Computed values

At the HSE06 level, Pt2PbSrBa2O6 [Cm] (+1.6% (010) biaxial strain) shows a length of lattice vector a of 13.88 Å, a unit-cell edge length b of 3.979 Å, a lattice parameter c of 7.674 Å, a density ρ of 8.612 g/cm^3, an average nearest-neighbor distance ⟨dNN⟩ of 2.207 Å and a shortest O–X distance (X in the first shell) of 2.009 Å.

At the r²SCAN level, CdCaCs2P2 [P-4m2] shows a length of lattice vector a of 4.764 Å, a lattice parameter c of 8.447 Å, a density ρ of 4.160 g/cm^3 and an average nearest-neighbor distance ⟨dNN⟩ of 3.113 Å.

According to r²SCAN, In3MgBa2 [Cm] (under an applied pressure of 1 GPa) has a length of lattice vector a of 12.16 Å, a unit-cell edge length b of 5.193 Å, a lattice parameter c of 8.563 Å, a density ρ of 5.549 g/cm^3, an average nearest-neighbor distance ⟨dNN⟩ of 3.182 Å and a shortest Ba–X distance (X in the first shell) of 3.540 Å.

At the GGA-PBEsol level, Ga5P3As2 [Cm] (under an applied pressure of 2 GPa) shows a length of lattice vector a of 12.85 Å, a unit-cell edge length b of 3.876 Å, a lattice parameter c of 9.491 Å, a density ρ of 4.773 g/cm^3, an average nearest-neighbor distance ⟨dNN⟩ of 2.353 Å and a shortest P–X distance (X in the first shell) of 2.333 Å.

According to r2SCAN+rVV10, HfZr4Se10 [P-3m1] (+1% uniaxial strain along [11-20]) has a length of lattice vector a of 3.786 Å, a lattice parameter c of 30.87 Å, a density ρ of 5.743 g/cm^3, an average nearest-neighbor distance ⟨dNN⟩ of 2.685 Å, a shortest Se–X distance (X in the first shell) of 2.672 Å and a longest Se bond length in the first coordination shell of 2.696 Å.

According to GGA-PBEsol, SnGeSi4 [P3m1] has a length of lattice vector a of 3.989 Å, a lattice parameter c of 19.68 Å, a density ρ of 3.720 g/cm^3 and an average nearest-neighbor distance ⟨dNN⟩ of 2.406 Å.

At the r²SCAN level, lithium orthoniobate [I4/mmm] (under an applied pressure of 3 GPa) shows a length of lattice vector a of 4.088 Å, a lattice parameter c of 8.276 Å, a density ρ of 4.267 g/cm^3, an average nearest-neighbor distance ⟨dNN⟩ of 1.995 Å, a shortest O–X distance (X in the first shell) of 1.909 Å and a longest O bond length in the first coordination shell of 2.229 Å.

At the HSE06 level, In2Al2PAsSb2 [Fmm2] (uniaxially strained by +1% along [100]) shows a length of lattice vector a of 8.597 Å, a unit-cell edge length b of 8.622 Å, a lattice parameter c of 12.11 Å, a density ρ of 4.686 g/cm^3, an average nearest-neighbor distance ⟨dNN⟩ of 2.542 Å and a shortest P–X distance (X in the first shell) of 2.443 Å.